Calculated properties

Calculations on La<sub>2</sub>Rh (Fm-3m) with optB88-vdW yield a lowest ω<sub>opt</sub>(Γ) (< 0 if imaginary) of 98.97 cm⁻¹.
Calculations on Ag<sub>2</sub>YGaSe<sub>4</sub> (I-4) with PBEsol yield a lowest ω<sub>opt</sub>(Γ) (< 0 if imaginary) of 17.67 cm⁻¹.
Calculations on Nb5Fe (P4/mmm) (-0.8% biaxial strain in the (001) plane) with PBEsol yield a lowest ω<sub>opt</sub>(Γ) (< 0 if imaginary) of 68.58 cm⁻¹.
With PBEsol, we obtain for Hf<sub>3</sub>CP<sub>2</sub> (Immm) a lowest ω<sub>opt</sub>(Γ) (< 0 if imaginary) of 80.23 cm⁻¹.
Calculations on NaAgPtBr<sub>6</sub> (P312) with PBEsol yield a lowest ω<sub>opt</sub>(Γ) (< 0 if imaginary) of -28.22 cm⁻¹.
Calculations on YWO<sub>4</sub> (Cmmm) with PBEsol (remark: doubtful) yield a lowest ω<sub>opt</sub>(Γ) (< 0 if imaginary) of 31.60 cm⁻¹.
With PBEsol, we obtain for Cu<sub>3</sub>Ag (Cmmm) a lowest ω<sub>opt</sub>(Γ) (< 0 if imaginary) of 74.17 cm⁻¹.
With PBEsol, we obtain for ordered Mg<sub>0.75</sub>Zn<sub>0.25</sub>O (Pm-3m) (+2% biaxial strain in the (001) plane) a lowest ω<sub>opt</sub>(Γ) (< 0 if imaginary) of 164.8 cm⁻¹, an average κ<sub>L</sub> at 300 K of 15.65 W/mK, a 300 K lattice thermal conductivity (LTC) transverse to the c axis of 14.49 W/mK, a phonon thermal conductivity along the c-axis at 300 K of 17.98 W/mK and a lattice thermal conductivity (κ<sub>xx</sub> + κ<sub>yy</sub> + κ<sub>zz</sub>)/3 at 300 K with one isotope per element of 16.07 W/mK.